Simulation summary

hybrid DFT (HSE06) gives Al5P3N2 (R3m) a calculated band gap of 0.67 eV.
DFT (LDA) predicts that indium-site mercury in In2Sc5N7 (Immm) (1 in 4) (remark: doubtful: the moment doesn't fit the electron count, so bands are partly filled on this k-mesh) has a total spin magnetic moment of the cell of 0.548 μB and a highest spin moment of any atom of 0.088 μB.
DFT (r2SCAN) gives the V2ZrN3 (10-10) surface (P-3m1) (7.8 Å film) a nearest-neighbor distance averaged over all atoms of 1.978 Å, a z_max − z_min of the slab's atomic positions of 6.705 Å and a minimum distance between any two atoms of 1.857 Å.
rev-vdW-DF2 predicts that Ge2SeS (Pm) has a V/N of 22.1 Å^3/atom.
DFT (LDA) predicts that a neutral oxygen vacancy (next to 1 Al, 1 As and 1 Li) in AlLiAs2O7 (C2) (33-atom cell, from the pure elements) (remark: doubtful: it includes the strain energy of another functional's geometry) has an E_f of 2.58 eV.
DFT (r2SCAN) gives ordered Sn0.5Ge0.5TiO4 (Pmmm) a direction-averaged hole mass mh (harmonic mean) of 1.655 mₑ, an isotropic shear modulus μ (Hill approximation) of 117.6 GPa, a Young's modulus (Voigt–Reuss–Hill average) of 301.3 GPa and a highest Gamma-point phonon wavenumber of the calculated cell of 837.6 cm⁻¹.
PBE0@PBE gives the hexagonal cadmium(II) telluride (11-20) surface (11.5 Å film) an E_vac − E_CBM of 3.37 eV. Measurements on CdTe (cubic, F-43m) find an electron affinity of 4.28 eV.
DFT (PBEsol) gives Ag substituting for Sc in Sc (Fm-3m) (1 in 27) (remark: doubtful: the k-mesh, or the interpolation on it, may be too coarse) a DOS within ~0.4 eV of EF of 1.772 states/eV per atom.